r²SCAN+rVV10 gives Br4OU [I4/m] a shear modulus μ of 11.8 GPa, an E-modulus of 29.9 GPa, a Poisson ratio (ν) of 0.26, a ρ_calc of 5.25 g cm⁻³, a bulk modulus B of 13.1 GPa and a universal anisotropy index A^U of 11. r²SCAN predicts that Co6MgTi5 [Immm] has a magnetization of 0.29 T and a P(EF) of 79 %. r²SCAN+rVV10 shifted to the HSE06 gap predicts that As2CaK2Mg [P-4m2] has a computed offset of the absorption onset above the band gap of 0.13 eV, a direct optical absorption onset E_onset at 10 μm⁻¹ of 3.02 eV, a direct-transition absorption coefficient α(589 nm) of 1.3 per μm and an ideal solar cell efficiency η (thickness L = 0.5 μm, direct absorption) of 19.0 %. r²SCAN predicts that Au4La3Sn2 [C2/m] has a reflectance at a wavelength of 450 nm of 44 %, a reflectance at a wavelength of 550 nm of 50 %, a reflectance at a wavelength of 633 nm of 55 % and a reflectance at a wavelength of 650 nm of 55 %. r²SCAN predicts that Hf2N3Nb [C2/m] has a ρλ along the worst axis of 12.7 ×10⁻¹⁶ Ω m². r²SCAN+U+rVV10 gives CoIrCl6 [P1] a main component Vzz of the EFG tensor at Co of 9.13 ×10²¹ V/m², a (Vxx − Vyy)/Vzz at the Co site of 0.28, a modulus of the cobalt nuclear quadrupole coupling e²Qq/h of 92.8 MHz and a position of the highest-frequency peak in the cobalt NQR spectrum of 19.7 MHz. r²SCAN predicts that Ca6Ag2Au [Immm] has a formation energy per atom of -0.30 eV atom⁻¹. r²SCAN gives Fe4InIr2Si [P-4m2] a distance between the nearest iron and iridium atoms of 2.49 Å, a distance between the nearest iridium and silicon atoms of 2.49 Å, a Fe–Fe nearest-neighbor distance of 2.53 Å and a distance between the nearest iron and indium atoms of 2.67 Å. r²SCAN gives PdRh4 [Immm] an ε2^inter(0.5 eV) of 228, an ε2^inter(0.75 eV) of 98, an ε2^inter(1 eV) of 67, an ε2^inter(1.25 eV) of 50, an ε2^inter(1.5 eV) of 42 and an ε2^inter(2 eV) of 26. r²SCAN gives Fe2Ni3Pt [C2/m] a distance between the nearest iron and nickel atoms of 2.43 Å and a distance between the nearest iron and platinum atoms of 2.55 Å. r²SCAN gives stillwellite-type barium borophosphate a m*_DOS (electrons) of 0.49 mₑ, an effective density of states for electrons at T = 300 K of 8.7e+18 cm^-3, an energy separation between the two lowest conduction bands of 0.70 eV, a mh* of 2.2 mₑ, a valence-band density-of-states effective mass of 2.4 mₑ and an effective density of states in the valence band at 300 K of 9.6e+19 cm^-3. r²SCAN+rVV10 gives Ag3Se4Te2 [C2/m] a formation energy per atom of -0.02 eV atom⁻¹. r²SCAN with spin–orbit coupling gives C8H12ClNO6 [P-1] a valence-band spin-splitting energy of 0.00 meV, a k-linear spin-splitting coefficient of the valence band of 0.00 eV Å, a conduction-band spin splitting of 0.00 meV and a spin-splitting coefficient α for conduction electrons of 0.00 eV Å. r²SCAN+rVV10 gives Cl4O2PuRb2 [C2/m] a ρ_calc of 4.24 g cm⁻³. r²SCAN predicts that Cu7Si2Zn [I4/mmm] has a plasma frequency of 6.91 eV, an rms electron group velocity at EF of 9.79 ×10⁵ m/s, a resistivity–mean free path product (ρλ) of 10.3 ×10⁻¹⁶ Ω m², a smallest principal plasma frequency of 4.90 eV, a Drude plasma energy (maximum over directions) of 7.72 eV and a best-axis ρλ of 8.17 ×10⁻¹⁶ Ω m². r²SCAN gives AgMg6Ni2 [Immm] a colour parameter L* of 86, an a* value of 1, a CIELAB b* (+ yellow, − blue) of -1 and a chroma C* of 2. r²SCAN gives P3Rh5Sr [Cmcm] an ε2^inter(0.5 eV) of 63, an ε2^inter(0.75 eV) of 44, an ε2^inter(1 eV) of 33, an ε2^inter(1.25 eV) of 24, an ε2^inter(1.5 eV) of 25 and an ε2^inter(2 eV) of 23. r²SCAN predicts that Au3Cu5Pd3 [Cm] has a formation energy per atom of -0.10 eV atom⁻¹. r²SCAN gives Cr2ErSi2 [I4/mmm] a 5d-projected local density of states at the Fermi level per eV per erbium atom of 0.40, a 3d-projected local density of states at the Fermi level per eV per chromium atom of 0.58 and a 3p-projected local density of states at the Fermi level per eV per silicon atom of 0.19. r²SCAN+rVV10 gives K2TbTe4Tm [P2/m] a m*_DOS (electrons) of 1.1 mₑ, an effective density of states for electrons at T = 300 K of 2.8e+19 cm^-3, an energy separation between the two lowest conduction bands of 0.01 eV, a mh* of 0.51 mₑ, a valence-band density-of-states effective mass of 0.98 mₑ and an effective density of states in the valence band at 300 K of 2.4e+19 cm^-3. r²SCAN gives SiO2 [Pna21] a splitting of the top two valence bands of 0.00 eV. r²SCAN gives Al3C3Hf2Ti4 [C2/c] a V/N of 14.5 Å³/atom. r²SCAN+rVV10 predicts that BaBiCd2Sb [P3m1] has a computed band-gap energy (incl. SOC) of 0.00 eV. r²SCAN predicts that Ag2K3O4 [Cmcm] has a total magnetic moment per atom of 0.00 Bohr magnetons per atom.